Relaxed structures from a DFT study of interstitial Ti at the Frank partial of vacancy type in Si (Fd-3m)

They can include metastable forms and reference structures, such as a clean host or a free molecule. Learned potentials proposed many of the starting structures, and made any amorphous part.

The defect in the dipole's cell (Si616Ti), relaxed in r2SCAN:
617
Lattice="21.269 -20.057 -2.2998 19.0102 20.057 1.6686 0 0 15.3992" pbc="T T T"
Si 34.04 -6.066 -0.567
Si 34.055 -3.675 -0.58
Si 36.284 -2.793 -0.599
Si 31.861 -7.069 -0.539
Si 29.605 -3.277 -0.524
Si 22.993 -13.386 -0.351
Si 23.023 -11.036 -0.358
Si 29.712 -10.603 -0.44
Si 25.25 -10.168 -0.389
Si 25.282 -7.813 -0.391
Si 20.741 -7.291 -0.356
Si 27.468 -6.821 -0.429
Si 20.739 -4.983 -0.356
Si 27.495 -4.456 -0.412
Si 22.942 -4.205 -0.371
Si 18.597 -1.136 -0.375
Si 18.437 -17.278 -0.313
Si 20.708 -16.524 -0.328
Si 20.738 -14.174 -0.327
Si 16.182 -13.32 -0.285
Si 16.198 -10.956 -0.282
Si 18.481 -10.337 -0.32
Si 18.501 -8.018 -0.332
Si 14.018 -6.876 -0.286
Si 14.035 -4.543 -0.325
Si 16.341 -4.168 -0.343
Si 22.823 -1.919 -0.333
Si 24.953 -1.109 -0.298
Si 11.757 -9.704 -0.18
Si 11.729 -7.318 -0.153
Si 24.942 1.154 -0.192
Si 7.354 -6.045 -0.073
Si 27.244 1.363 -0.13
Si 7.388 -3.629 -0.034
Si 9.659 -2.882 -0.04
Si 0.57 0.393 0.038
Si 2.817 -0.378 0.056
Si 7.308 0.441 0.138
Si 9.544 -0.347 0.247
Si 30.773 0.331 1.13
Si 32.92 -2.887 1.34
Si 13.177 -1.368 1.274
Si 32.996 -0.443 1.254
Si 39.713 -0.379 1.331
Si 37.472 0.394 1.32
Si 30.736 -6.369 1.409
Si 30.764 -3.963 1.383
Si 15.455 -1.138 1.427
Si 30.61 2.911 1.388
Si 32.881 3.653 1.391
Si 32.917 6.078 1.427
Si 26.366 -13.259 1.545
Si 26.393 -10.884 1.532
Si 28.575 -9.89 1.493
Si 28.612 -7.504 1.487
Si 24.123 -7.136 1.54
Si 24.124 -4.808 1.55
Si 26.313 -3.859 1.529
Si 19.637 -1.918 1.544
Si 15.427 1.126 1.524
Si 28.542 7.399 1.523
Si 28.513 9.774 1.543
Si 21.856 -17.287 1.595
Si 24.115 -16.489 1.582
Si 17.314 -14.125 1.632
Si 24.137 -14.127 1.571
Si 19.591 -13.423 1.603
Si 19.62 -11.083 1.6
Si 21.874 -10.315 1.571
Si 15.107 -10.092 1.65
Si 21.896 -7.982 1.566
Si 15.107 -7.747 1.633
Si 17.397 -7.239 1.595
Si 17.421 -4.941 1.581
Si 19.641 -4.224 1.57
Si 12.964 -3.653 1.598
Si 21.787 -1.149 1.585
Si 21.738 1.151 1.637
Si 17.533 1.949 1.591
Si 23.949 4.185 1.643
Si 26.247 4.576 1.623
Si 26.262 6.912 1.604
Si 21.781 8.043 1.649
Si 24.076 10.987 1.617
Si 24.09 13.348 1.631
Si 12.833 -10.642 1.725
Si 26.1 -1.562 1.669
Si 23.893 1.908 1.707
Si 17.356 4.227 1.673
Si 12.771 4.417 1.74
Si 19.556 5.008 1.658
Si 19.544 7.314 1.672
Si 14.988 7.803 1.716
Si 15.021 10.162 1.723
Si 21.796 10.362 1.651
Si 17.247 11.042 1.691
Si 17.277 13.394 1.694
Si 19.532 14.188 1.671
Si 19.561 16.538 1.682
Si 21.833 17.295 1.671
Si 8.408 -6.983 1.838
Si 10.655 -6.363 1.796
Si 10.66 -3.946 1.843
Si 12.799 6.794 1.757
Si 10.565 10.587 1.777
Si 3.973 -3.546 1.919
Si 6.243 -2.795 1.908
Si 27.721 0.147 1.921
Si 10.69 3.143 1.937
Si 6.226 3.66 1.943
Si 6.237 6.053 1.917
Si 8.416 7.051 1.883
Si 6.191 -0.384 2.039
Si 3.953 0.409 1.994
Si 3.989 2.802 1.956
Si 10.563 0.679 2.227
Si 29.707 -0.674 2.975
Si 12.603 -0.122 3.142
Si 36.327 -0.397 3.231
Si 34.096 0.4 3.197
Si 31.872 -7.083 3.327
Si 34.04 -6.059 3.283
Si 34.053 -3.662 3.267
Si 29.591 -3.152 3.257
Si 36.284 -2.793 3.252
Si 34.023 2.816 3.302
Si 36.293 3.567 3.286
Si 29.713 -10.605 3.412
Si 27.477 -6.801 3.42
Si 27.509 -4.423 3.43
Si 16.462 -1.901 3.366
Si 14.217 1.581 3.443
Si 29.619 3.978 3.363
Si 29.619 6.403 3.405
Si 31.864 7.025 3.367
Si 18.427 -17.279 3.538
Si 20.703 -16.525 3.523
Si 20.735 -14.174 3.523
Si 22.992 -13.385 3.499
Si 23.023 -11.033 3.491
Si 18.476 -10.342 3.529
Si 25.252 -10.161 3.461
Si 18.494 -8.024 3.518
Si 25.286 -7.802 3.458
Si 20.733 -7.299 3.494
Si 20.727 -4.992 3.494
Si 14.035 -4.546 3.523
Si 16.341 -4.169 3.504
Si 22.926 -4.216 3.481
Si 22.763 -1.935 3.529
Si 18.608 -1.138 3.457
Si 18.555 1.162 3.507
Si 20.699 1.934 3.548
Si 27.313 3.683 3.548
Si 25.17 7.78 3.532
Si 25.167 10.125 3.532
Si 27.437 10.69 3.48
Si 16.178 -13.324 3.564
Si 16.194 -10.961 3.567
Si 14.017 -6.879 3.562
Si 24.872 -1.116 3.584
Si 13.973 3.865 3.638
Si 20.649 4.241 3.575
Si 16.161 4.818 3.61
Si 22.864 4.962 3.565
Si 16.156 7.145 3.631
Si 22.884 7.261 3.567
Si 18.38 7.996 3.602
Si 18.399 10.328 3.609
Si 20.651 11.102 3.581
Si 20.678 13.441 3.59
Si 16.134 14.133 3.625
Si 22.954 14.149 3.563
Si 16.157 16.497 3.624
Si 18.413 17.3 3.612
Si 11.755 -9.711 3.666
Si 11.726 -7.323 3.695
Si 24.84 1.15 3.675
Si 11.665 7.486 3.697
Si 11.702 9.874 3.697
Si 13.881 10.877 3.657
Si 13.91 13.252 3.654
Si 7.352 -6.037 3.774
Si 7.388 -3.624 3.815
Si 9.659 -2.881 3.809
Si 27.117 1.386 3.789
Si 9.557 6.319 3.807
Si 2.818 -0.379 3.911
Si 0.572 0.393 3.896
Si 7.362 2.876 3.871
Si 9.545 3.89 3.856
Si 7.31 0.441 3.989
Si 9.546 -0.347 4.097
Si 30.72 0.357 4.964
Si 13.189 -1.368 5.122
Si 32.957 -0.43 5.085
Si 30.718 -6.325 5.237
Si 30.727 -3.887 5.195
Si 32.908 -2.869 5.184
Si 39.696 -0.379 5.182
Si 37.446 0.393 5.172
Si 32.877 3.652 5.244
Si 28.574 -9.884 5.341
Si 28.612 -7.494 5.334
Si 15.469 -1.139 5.274
Si 30.608 2.903 5.257
Si 32.914 6.073 5.276
Si 21.854 -17.287 5.444
Si 24.113 -16.489 5.431
Si 24.137 -14.126 5.42
Si 26.366 -13.257 5.394
Si 19.617 -11.086 5.449
Si 26.393 -10.881 5.38
Si 21.871 -10.317 5.42
Si 21.892 -7.985 5.415
Si 17.392 -7.244 5.445
Si 24.119 -7.139 5.389
Si 17.414 -4.946 5.43
Si 24.118 -4.812 5.398
Si 19.631 -4.228 5.42
Si 26.307 -3.863 5.372
Si 12.966 -3.653 5.447
Si 19.602 -1.923 5.398
Si 21.742 -1.15 5.444
Si 15.433 1.126 5.366
Si 17.54 1.947 5.427
Si 26.257 6.913 5.449
Si 28.548 7.355 5.352
Si 28.517 9.747 5.381
Si 17.309 -14.128 5.482
Si 19.588 -13.426 5.453
Si 15.103 -10.096 5.5
Si 15.102 -7.751 5.482
Si 26.062 -1.574 5.522
Si 21.681 1.149 5.491
Si 17.358 4.225 5.522
Si 23.937 4.19 5.49
Si 26.238 4.579 5.463
Si 19.557 5.006 5.506
Si 19.543 7.312 5.519
Si 21.78 8.042 5.495
Si 21.795 10.361 5.499
Si 17.249 11.041 5.542
Si 24.073 10.994 5.46
Si 17.279 13.393 5.545
Si 24.089 13.353 5.477
Si 19.533 14.188 5.522
Si 19.561 16.538 5.534
Si 21.834 17.295 5.522
Si 12.829 -10.645 5.574
Si 10.656 -6.362 5.644
Si 23.818 1.919 5.568
Si 12.773 4.415 5.589
Si 12.801 6.791 5.607
Si 14.99 7.801 5.567
Si 15.023 10.16 5.574
Si 10.57 10.577 5.638
Si 8.409 -6.98 5.678
Si 10.662 -3.944 5.691
Si 8.416 7.049 5.735
Si 3.974 -3.548 5.771
Si 6.244 -2.796 5.758
Si 27.675 0.136 5.765
Si 3.957 0.409 5.845
Si 3.99 2.801 5.806
Si 10.691 3.142 5.786
Si 6.226 3.659 5.794
Si 6.237 6.053 5.768
Si 6.194 -0.385 5.89
Si 10.568 0.677 6.077
Si 29.668 -0.651 6.827
Si 12.612 -0.12 6.99
Si 31.865 -7.071 7.149
Si 34.036 -6.054 7.127
Si 34.042 -3.656 7.111
Si 29.579 -3.134 7.111
Si 36.275 -2.792 7.1
Si 36.291 -0.396 7.084
Si 34.041 0.396 7.056
Si 36.283 3.563 7.14
Si 16.46 -1.9 7.224
Si 34.007 2.813 7.159
Si 29.598 3.97 7.233
Si 31.86 7.021 7.216
Si 22.991 -13.385 7.348
Si 23.023 -11.033 7.34
Si 29.713 -10.605 7.256
Si 25.252 -10.16 7.31
Si 25.285 -7.8 7.306
Si 20.729 -7.302 7.344
Si 27.475 -6.796 7.268
Si 20.72 -4.996 7.343
Si 27.502 -4.416 7.277
Si 22.919 -4.22 7.33
Si 18.604 -1.138 7.323
Si 14.23 1.58 7.292
Si 29.615 6.397 7.259
Si 27.437 10.694 7.311
Si 18.425 -17.279 7.39
Si 20.701 -16.525 7.372
Si 20.735 -14.174 7.373
Si 16.176 -13.327 7.416
Si 16.19 -10.963 7.417
Si 18.473 -10.345 7.379
Si 18.49 -8.026 7.367
Si 14.018 -6.877 7.412
Si 14.035 -4.544 7.373
Si 16.341 -4.169 7.355
Si 22.727 -1.942 7.378
Si 24.829 -1.117 7.427
Si 18.526 1.162 7.361
Si 20.661 1.939 7.403
Si 27.291 3.687 7.389
Si 20.648 4.245 7.428
Si 22.867 4.966 7.42
Si 22.879 7.266 7.416
Si 25.161 7.8 7.368
Si 25.164 10.139 7.374
Si 20.653 11.1 7.431
Si 20.679 13.439 7.44
Si 22.955 14.146 7.414
Si 11.757 -9.705 7.514
Si 11.728 -7.318 7.544
Si 24.784 1.148 7.514
Si 13.974 3.863 7.488
Si 16.162 4.815 7.459
Si 16.159 7.141 7.481
Si 11.669 7.478 7.548
Si 18.383 7.993 7.452
Si 11.709 9.862 7.549
Si 18.401 10.326 7.46
Si 13.883 10.878 7.506
Si 13.911 13.256 7.502
Si 16.136 14.134 7.475
Si 16.155 16.498 7.475
Si 18.411 17.3 7.463
Si 7.354 -6.044 7.623
Si 27.053 1.394 7.592
Si 7.389 -3.628 7.665
Si 9.66 -2.882 7.659
Si 0.569 0.393 7.741
Si 7.364 2.874 7.721
Si 9.547 3.887 7.705
Si 9.559 6.316 7.657
Si 2.817 -0.38 7.758
Si 7.313 0.44 7.839
Si 9.548 -0.348 7.946
Si 30.67 0.317 8.854
Si 30.738 -3.925 9.021
Si 32.907 -2.883 9.042
Si 13.183 -1.367 8.974
Si 32.931 -0.439 8.975
Si 39.695 -0.379 9.024
Si 37.444 0.392 9.012
Si 30.726 -6.349 9.074
Si 15.462 -1.139 9.128
Si 32.867 3.646 9.109
Si 32.908 6.073 9.128
Si 26.365 -13.259 9.243
Si 26.393 -10.883 9.228
Si 28.576 -9.89 9.186
Si 28.612 -7.503 9.176
Si 24.118 -7.138 9.237
Si 24.113 -4.809 9.248
Si 26.299 -3.856 9.218
Si 15.433 1.126 9.226
Si 30.579 2.934 9.158
Si 28.534 7.403 9.175
Si 28.511 9.78 9.22
Si 21.856 -17.287 9.292
Si 24.114 -16.489 9.279
Si 17.311 -14.125 9.334
Si 24.136 -14.127 9.269
Si 19.589 -13.424 9.302
Si 19.618 -11.085 9.299
Si 21.872 -10.317 9.27
Si 15.109 -10.088 9.35
Si 21.892 -7.984 9.264
Si 15.106 -7.744 9.333
Si 17.396 -7.239 9.296
Si 17.418 -4.942 9.282
Si 19.636 -4.226 9.274
Si 12.966 -3.652 9.297
Si 19.617 -1.92 9.261
Si 21.761 -1.146 9.317
Si 21.652 1.155 9.338
Si 17.54 1.947 9.294
Si 23.944 4.2 9.348
Si 26.243 4.627 9.292
Si 26.247 6.951 9.283
Si 21.781 8.043 9.348
Si 21.796 10.362 9.35
Si 24.076 10.988 9.315
Si 24.091 13.349 9.33
Si 12.834 -10.63 9.425
Si 25.99 -1.572 9.378
Si 23.782 1.93 9.409
Si 17.357 4.225 9.374
Si 12.774 4.412 9.44
Si 19.555 5.006 9.359
Si 19.544 7.313 9.372
Si 14.991 7.8 9.415
Si 15.024 10.159 9.422
Si 17.25 11.04 9.391
Si 17.28 13.392 9.394
Si 19.534 14.187 9.371
Si 19.561 16.537 9.383
Si 21.834 17.294 9.372
Si 8.409 -6.983 9.533
Si 10.656 -6.362 9.495
Si 10.661 -3.945 9.542
Si 27.598 0.134 9.508
Si 12.803 6.787 9.459
Si 10.567 10.584 9.472
Si 3.974 -3.548 9.62
Si 6.245 -2.798 9.607
Si 10.691 3.141 9.637
Si 6.227 3.659 9.642
Si 6.237 6.053 9.616
Si 8.417 7.049 9.581
Si 6.194 -0.386 9.738
Si 3.956 0.408 9.692
Si 3.99 2.801 9.654
Si 10.566 0.677 9.927
Si 29.513 -0.891 10.532
Si 12.607 -0.121 10.842
Si 29.557 -3.271 10.945
Si 36.277 -2.792 10.949
Si 36.307 -0.396 10.927
Si 34.067 0.398 10.91
Si 31.862 -7.069 11.005
Si 34.038 -6.063 10.976
Si 34.048 -3.671 10.963
Si 34.007 2.814 11.021
Si 36.282 3.566 10.991
Si 29.712 -10.603 11.107
Si 27.466 -6.83 11.113
Si 27.469 -4.466 11.124
Si 16.457 -1.899 11.075
Si 14.224 1.58 11.146
Si 29.633 4.14 11.112
Si 29.608 6.513 11.088
Si 31.877 7.037 11.071
Si 18.432 -17.279 11.236
Si 20.705 -16.525 11.22
Si 20.735 -14.175 11.222
Si 22.991 -13.387 11.198
Si 23.021 -11.036 11.19
Si 18.482 -10.335 11.23
Si 25.249 -10.169 11.159
Si 18.498 -8.018 11.218
Si 25.277 -7.814 11.154
Si 20.737 -7.297 11.196
Si 20.728 -4.991 11.197
Si 14.036 -4.543 11.224
Si 16.342 -4.168 11.207
Si 22.928 -4.218 11.189
Si 18.601 -1.136 11.175
Si 18.543 1.164 11.225
Si 27.299 3.772 11.21
Si 25.17 7.786 11.234
Si 25.166 10.129 11.233
Si 27.437 10.691 11.17
Si 16.187 -13.308 11.267
Si 16.201 -10.948 11.268
Si 14.018 -6.876 11.263
Si 22.76 -1.939 11.255
Si 24.879 -1.14 11.347
Si 26.878 1.5 11.309
Si 20.684 1.939 11.279
Si 13.974 3.863 11.34
Si 20.647 4.245 11.28
Si 16.162 4.816 11.311
Si 22.862 4.969 11.272
Si 16.158 7.143 11.332
Si 22.883 7.267 11.269
Si 18.383 7.994 11.304
Si 18.401 10.327 11.31
Si 20.653 11.1 11.282
Si 13.908 13.255 11.346
Si 20.68 13.439 11.29
Si 16.133 14.134 11.322
Si 22.956 14.146 11.264
Si 16.152 16.499 11.322
Si 18.409 17.3 11.31
Si 11.757 -9.704 11.37
Si 11.727 -7.317 11.396
Si 24.673 1.119 11.37
Ti 29.282 1.405 11.413
Si 11.665 7.485 11.394
Si 11.703 9.873 11.392
Si 13.881 10.879 11.351
Si 7.354 -6.044 11.475
Si 7.389 -3.629 11.515
Si 9.66 -2.883 11.509
Si 9.558 6.318 11.505
Si 2.816 -0.38 11.604
Si 0.568 0.393 11.586
Si 7.363 2.875 11.57
Si 9.546 3.889 11.555
Si 7.31 0.44 11.688
Si 9.545 -0.348 11.796
Si 13.181 -1.368 12.825
Si 33.024 -0.467 12.836
Si 30.749 0.121 12.811
Si 30.721 -6.34 12.931
Si 30.733 -3.911 12.909
Si 32.926 -2.897 12.895
Si 39.701 -0.379 12.873
Si 37.455 0.392 12.86
Si 28.575 -9.889 13.039
Si 28.61 -7.502 13.032
Si 15.46 -1.139 12.979
Si 30.569 3.108 13.028
Si 32.874 3.677 12.959
Si 32.927 6.089 12.985
Si 21.856 -17.287 13.142
Si 24.115 -16.489 13.13
Si 24.137 -14.127 13.119
Si 26.366 -13.259 13.093
Si 19.623 -11.08 13.149
Si 26.393 -10.884 13.079
Si 21.878 -10.31 13.12
Si 21.903 -7.975 13.115
Si 17.399 -7.237 13.146
Si 24.132 -7.126 13.089
Si 17.42 -4.94 13.132
Si 24.143 -4.792 13.1
Si 19.638 -4.223 13.124
Si 26.336 -3.821 13.077
Si 12.965 -3.653 13.148
Si 19.612 -1.918 13.111
Si 15.43 1.126 13.076
Si 17.537 1.948 13.146
Si 28.54 7.392 13.069
Si 28.513 9.772 13.081
Si 17.317 -14.122 13.182
Si 19.594 -13.42 13.153
Si 15.112 -10.083 13.201
Si 15.11 -7.741 13.184
Si 26.239 -1.497 13.2
Si 21.754 -1.145 13.167
Si 21.695 1.155 13.217
Si 17.357 4.226 13.225
Si 23.946 4.198 13.191
Si 26.249 4.58 13.181
Si 19.556 5.007 13.211
Si 26.257 6.917 13.155
Si 19.545 7.313 13.223
Si 21.783 8.043 13.2
Si 21.797 10.361 13.201
Si 17.248 11.041 13.24
Si 24.076 10.987 13.168
Si 24.091 13.348 13.181
Si 17.278 13.394 13.243
Si 19.532 14.188 13.22
Si 19.56 16.538 13.231
Si 21.833 17.294 13.22
Si 12.84 -10.629 13.277
Si 10.656 -6.362 13.347
Si 23.836 1.929 13.327
Si 12.772 4.417 13.289
Si 12.8 6.793 13.306
Si 14.989 7.803 13.265
Si 15.021 10.162 13.271
Si 10.565 10.586 13.324
Si 8.409 -6.984 13.384
Si 10.66 -3.945 13.393
Si 28.006 0.15 13.394
Si 8.416 7.05 13.431
Si 3.973 -3.548 13.469
Si 6.244 -2.798 13.457
Si 3.955 0.409 13.541
Si 3.99 2.801 13.504
Si 10.69 3.143 13.486
Si 6.226 3.66 13.491
Si 6.237 6.053 13.465
Si 6.192 -0.386 13.587
Si 10.563 0.678 13.777
Si 29.745 -0.884 14.683
Si 12.603 -0.121 14.691
Si 36.343 -0.397 14.788
Si 34.117 0.395 14.765
Si 36.296 3.568 14.837
Si 16.455 -1.9 14.925
Si 34.028 2.815 14.853
Si 31.871 7.044 14.921
Si 14.219 1.582 14.995
Si 29.598 4.095 14.958
Si 29.614 6.474 14.99
Si 27.438 10.689 15.026
Si 18.541 1.163 15.074
Si 20.682 1.938 15.13
Si 27.316 3.684 15.104
Si 20.652 4.244 15.129
Si 22.87 4.966 15.121
Si 22.884 7.264 15.12
Si 25.171 7.782 15.088
Si 25.168 10.126 15.084
Si 20.652 11.101 15.132
Si 20.679 13.44 15.14
Si 22.955 14.146 15.114
Si 13.971 3.866 15.189
Si 16.16 4.818 15.16
Si 16.156 7.145 15.181
Si 11.664 7.486 15.244
Si 18.382 7.996 15.153
Si 11.702 9.874 15.244
Si 18.399 10.328 15.159
Si 13.88 10.878 15.203
Si 13.908 13.254 15.199
Si 16.133 14.134 15.172
Si 16.154 16.498 15.172
Si 18.411 17.3 15.16
Si 7.362 2.876 15.42
Si 9.545 3.89 15.405
Si 9.557 6.319 15.355
